1T-TaS2: calculated and measured properties

### Debye temperature
| source | value | notes |
|---|---|---|
| r²SCAN+rVV10 | 273 K | calculated |
| measured | 172 K | 1T, calorimetric, quenched; from T^3 term, counting one atom per mole, low-temperature heat capacity |

### Lattice constant a
| source | value | notes |
|---|---|---|
| PBE+D3(BJ) | 3.327 Å | calculated |
| rVV10 | 3.41 Å | calculated |
| rev-vdW-DF2 | 3.35 Å | calculated |
| r²SCAN+D3(BJ) | 3.363 Å | calculated |
| r²SCAN+rVV10 | 3.366 Å | calculated |
| measured | 3.346 Å | 1T |

### Lattice constant c
| source | value | notes |
|---|---|---|
| r²SCAN+rVV10 | 5.948 Å | calculated |
| PBE+D3(BJ) | 5.783 Å | calculated |
| rev-vdW-DF2 | 5.894 Å | calculated |
| rVV10 | 5.941 Å | calculated |
| r²SCAN+D3(BJ) | 5.922 Å | calculated |
| measured | 5.86 Å | α, CdI2 type (C6), X-ray diffraction |
| measured | 5.91 Å | CdI2 type (C6) |
| measured | 5.9 Å | 1T, 298 K, powder X-ray diffraction |
| measured | 5.859 Å | 1T |